Simulation summary

## Pt3NiSe8 (space group R-3m), Co substituting for Pt, 1 in 12
HSE06 hybrid DFT results
N(E) within ~0.4 eV of E_F: 0.112 states/eV per atom

## SrPd3P (space group Pm), Se substituting for P, 1 in 6
HSE03 results
N(E) within ~0.4 eV of E_F: 0.266 states/eV per atom

## Sn₂AsTe (space group P3̄m1, #164), Te-site Se (Se_Te) (site 2 of 2), 1/9 substitution
HSE03 results
N(E) within ~0.4 eV of E_F: 0.408 states/eV per atom

## RuCo₂Ni₂Si₁₀ (space group I4/mmm, #139), Si-site Sn (Sn_Si) (next to 2 Co, 2 Ni and 6 Si), doped with 10% tin
DFT (PBEsol) results
N(E) within ~0.4 eV of E_F: 0.317 states/eV per atom

## Y₃Ni₈Ag (space group Cm, #8)
DFT (PBEsol) results
remark: doubtful: it relaxed to a cell whose proportions differ from the given one's by over 8%
N(E) within ~0.4 eV of E_F: 0.843 states/eV per atom

## L12 Ni₃Al, Ni-site Pb (Pb_Ni), 1/24 substitution
BEEF-vdW results
N(E) within ~0.4 eV of E_F: 0.946 states/eV per atom
spin polarization P close to the Fermi level: -13.91 %
total magnetization of the cell: 2.298 μB
maximum spin magnetic moment on a single atom: 0.209 μB

## Nb5Si3 (space group P63/mcm)
MS-PBEl results
N(E) within ~0.4 eV of E_F: 0.679 states/eV per atom

## LaPd₂SbP (space group Cmme, #67), Pd-site Cu (Cu_Pd) (5-fold site), 1/12 substitution
r2SCAN meta-GGA results
N(E) within ~0.4 eV of E_F: 0.384 states/eV per atom

## Hf₂AlSi₂ (space group Immm, #71), neutral Al-site vacancy (V_Al), 30 atoms/cell
HSEsol results
N(E) within ~0.4 eV of E_F: 0.290 states/eV per atom

## FeAg₂ZnO₄ (space group P2/m, #10)
r²SCAN+rVV10 results
N(E) within ~0.4 eV of E_F: 0.195 states/eV per atom
spin polarization P close to the Fermi level: 57.05 %
maximum spin magnetic moment on a single atom: 3.352 μB

## Sc4SiTe3 (space group I4/mmm), I substituting for Te (site 1 of 2), 1 in 15
MS1 results
N(E) within ~0.4 eV of E_F: 0.461 states/eV per atom

## MgLaPdSi₂ (space group I4̄m2, #119), neutral H interstitial defect (Hᵢ), 25 atoms/cell
HSE03 results
N(E) within ~0.4 eV of E_F: 0.206 states/eV per atom